Simulation summary

Q: What does RPBE give for Ga at the coincidence interface of Cu(111) with Ta-terminated trigonal Ta2N(0001) (one solute atom per 0.72 nm², matched at 13:9 surface cells, rotated by 13.9°, Ta2N strained by -1.2% and -1.2%) (remark: the same calculation in r2SCAN missed its lab check; an idealized interface, with no sites tried inside the Ta2N; the conductor would break within itself first)?
A: The Rice-Wang change in the work of separation per solute atom (negative if embrittling) (solute on the Cu fracture surface) is -0.22 eV.

Task: estimate the r2SCAN+rVV10 result for an unsupported 8-cation-layer Hf$_{0.5}$Zr$_{0.5}$O$_2$ (110) slab cleaved from the monoclinic P21/c phase (alternating Hf and Zr planes, 1 O adsorbed as peroxide on each surface per 38 Å² cell) (remark: the same calculation in HSE06 missed its lab check; the k-mesh can miss a band edge).
Answer: ionisation energy (from the bulk band edge, face with the higher vacuum level) 6.64 eV and ionisation energy (from the bulk band edge, face with the lower vacuum level) 6.55 eV

Q: What does r2SCAN ΔSCF on HSE06 geometries give for a Hf atom (bonded to 7 O at 2.07 to 2.30 Å; 4.0 Å into the amorphous HfO2 from the SiO2/HfO2 interface nearest the channel's upper face) in a stack of HfO$_2$/SiO$_2$/Si(001) (remark: atoms' shifts narrowly missed their lab check; one small model of the interface; a final state kept from drawing electrons into an empty level; the frozen core made Hf's shifts 21% too large in test molecules)?
A: The core-level Hf 4f binding-energy shift (relative to the mean line inside the amorphous HfO2) is 0.07 eV.

Task: estimate the HSE result for a N substitutional on O next to a Sn substitutional on In (N$_{\mathrm{O}}$–Sn$_{\mathrm{In}}$) in cubic In$_2$O$_3$ (global-minimum configuration found for each charge state) (remark: the pair may not be bound; not checked against measurements).
Answer: lowest principal value of the elastic dipole (positive if it expands the crystal) (charge +2, Fermi level at the valence band top) -5.0 eV, middle principal value of the elastic dipole (positive if it expands the crystal) (charge +2, Fermi level at the valence band top) 1.6 eV and highest principal value of the elastic dipole (positive if it expands the crystal) (charge +2, Fermi level at the valence band top) 8.3 eV